Compound & Symmetry & System & Functional & Remark & Result \\
\hline
YAG (yttrium aluminium garnet) & Ia$\bar{3}$d, #230 & Ti on the Al site (TiAl), at the 16a Wyckoff position, CN = 6 (O), d$_{avg}$ = 1.92 Å, growth conditions most favourable for incorporation, Δμ(Ti) = -0.98 eV, Δμ(Al) = -1.43 eV, zero = pure element & r2SCAN with HSE06 band edges & not converged with the cell's size; the defect may not keep this charge in a larger cell; not checked against measurements & charge-state -2 formation energy (E$_{F}$ at the VB maximum) 12.84 eV \\
CH$_{3}$F* → CH$_{3}$* + F* on Si-terminated HfSi(210) (b < c < a) & - & - & optB88-vdW//rev-vdW-DF2 & the same calculation in rev-vdW-DF2 missed its lab check; a structure isn't fully relaxed & intrinsic activation energy of the surface step, from the adsorbed reactant 0.50 eV; transition-state energy relative to the gas-phase reactant -0.16 eV \\
wurtzite gallium mononitride & P6$_{3}$mc, #186 & Ca–Li complex (CaGa–LiGa), charge -2, spin 1/2, about Cs symmetry, nucleus: Ga with 4 N at 1.92 to 1.96 Å, 4.65 Å from the atom with the most spin, mean of 2 alike & PBEsol on HSE06 geometries & - & nuclear quadrupole coupling constant (NQCC) of gallium-69 4.78 MHz; net unpaired spin inside the atomic Voronoi polyhedron 0.003 electrons \\
h-boron nitride & - & C–C complex (CB–CN), at the measured lattice, charge -1, spin 1/2, about C2v symmetry, nucleus: B with 3 N at 1.44 to 1.46 Å, 2.49 Å from the atom with the most spin, mean of 2 alike & HSE & - & ¹¹B nuclear quadrupole coupling eQV_zz/h 3.38 MHz; quadrupolar asymmetry parameter η$_{Q}$ 0.10; net unpaired spin inside the atomic Voronoi polyhedron 0.032 electrons; net s-electron spin within the atom's projector augmented-wave sphere 0.001 electrons; p-projected spin magnetization within the atom's PAW sphere 0.017 electrons \\
reaction Al(CH3)* → Al* + CH3* on Al/Co-terminated CoAl(110) precovered with 7.7 Al(CH3) per nm² & - & surface cell area 0.91 nm² & optB88-vdW//rev-vdW-DF2 & the same calculation in rev-vdW-DF2 missed its lab check on clean surfaces' barriers; no saddle, and the path may rise further & proposed-path barrier height above the adsorbed initial state 2.40 eV; maximum energy along the proposed path relative to the separately adsorbed products 0.30 eV \\
Mn substituting for Cu at the Σ5 (310)[001] symmetric tilt grain boundary in θ-CuAl2 & - & with 1.1 solute atoms per square nanometre & GGA-PBEsol & not checked against measurements; may include another fault beside the boundary; the solute's site lies off the boundary plane & ΔE$_{seg}$, most stable site, referenced to the like site in bulk CuAl$_{2}$ (negative for binding) 0.02 eV \\
hydroxylated (101) face of α-cristobalite SiO$_{2}$ with 4.9 OH nm⁻² present as single silanols & - & band of the torsion of OH bonded to B (mixed with the torsion of OH bonded to Si; the higher in wavenumber of 2 such; one mode per cell) at the reacting site before the step B-O-H* + Hf(NMe2)4 → B-O-Hf(NMe2)3* + HNMe2 (earlier: BCl3 binds at O-H and loses Cl as HCl, then H2O replaces the grafted group's Cl with OH, releasing HCl (twice)), cell area 1.6 nm² & r2SCAN+rVV10 & such values missed their lab check in r2SCAN+rVV10 & harmonic frequency ω 559 cm⁻¹ \\
aqueous conversion of [Hf(C2H3O2)2(H2O)4]²⁺ (dodecahedral, singlet, ligand bound by 4 carboxyl O) to [Hf(C2H3O2)(C2H4O2)(OH)(H2O)5]²⁺ (square antiprismatic, singlet, ligand bound by 2 carboxyl O, protonated at carboxyl O) & - & balanced by liquid water; ligand, in any protonation state: acetate & LC-ωPBE-D3(BJ)/SMD//B3LYP-D4 with no outer waters & not checked against measurements & standard-state Gibbs free energy change (25 °C) 31.0 kJ/mol \\
bare β-Si$_{3}$N$_{4}$ (0001) surface & - & surface Si atom (bonded to 3 N, and to C of the adsorbate; 0.2 Å below the adsorbate-free surface's top heavy atom) beside intact adsorbed Ru(EtCp)2, surface coverage 0.67 nm⁻² & r2SCAN on r2SCAN+rVV10 geometries & the surface is metastable, as it has a lower form; partly dissociated, with a bond stretched by over 18% & Si Bader charge (ground state) 2.98 e; final-state partial charge on Si from Bader analysis, including the charge of the core hole 2.63 e \\
a free-standing (001) film of 6 cation layers cut from monoclinic (P21/c) Hf0.5Zr0.5O2 & - & Hf and Zr in alternate planes, 2×1 cell, bare, doped with 1 Be for Hf and 1 O vacancy per 53 Å² cell, dopants in the second cation layer at the face with the lower vacuum level before doping & LDA on r2SCAN+rVV10 geometries & not checked against measurements & E$_{sol}$ per Be (wurtzite BeO → monoclinic HfO$_{2}$) 1.651 eV per Be; Δ(ΔE$_{vac}$) on doping (higher minus lower vacuum-level face of the undoped film) -0.45 eV \\
reaction RuCl2(CO)3* → RuCl(CO)3* + Cl* on Ru/Si-terminated CsCl-type RuSi(110) with 16.5 Ru per nm² preadsorbed & - & 0.97 nm² surface supercell & r2SCAN+rVV10//rev-vdW-DF2 & the same calculation in rev-vdW-DF2 missed its lab check on clean surfaces' barriers; the program warned about an electronic state; no saddle, as the path falls straight to the products; further bonds break past the saddle; the top lies below the separated reactants or products & top of the proposed energy profile, with the gas-phase reactant as the zero of energy -6.89 eV \\
amorphous indium gallium zinc oxide with an atomic ratio of In:Ga:Zn = 2:3:1 & - & Zn atom (bonded to 4 O; 3.47 Å from the defect) at an O vacancy holding one H (charge +1; as H on metal; the missing O was bonded to 2 In and 2 Ga; nearest metals Ga at 1.9 Å, Ga at 2.2 Å, In at 2.4 Å, In at 2.4 Å and Zn at 3.5 Å) & r²SCAN & not checked against measurements; a learned potential made the glass; without the cell's charged background, about 0.2 eV higher per unit of positive charge; with the core hole its sign may differ & initial-state contribution to the Zn 1s binding energy shift from the average over Zn atoms in the defect-free film -0.09 eV; initial-state ΔBE(Zn 1s) vs. the same atom without the defect 0.04 eV \\